Calculated properties

Formula; Space group; Method; Shear modulus [GPa]; Young's modulus [GPa]
rhombohedral PaNb₃O₆; R3̄; r2SCAN meta-GGA; 52; 138
tetragonal VBO₄; I4̄; DFT (PBEsol); 20; 43
trigonal Tc₂Os₃C; P3̄m1; r2SCAN meta-GGA; 253; 626
Hf₂AlC MAX phase; P6₃/mmc; r2SCAN meta-GGA; 114; 272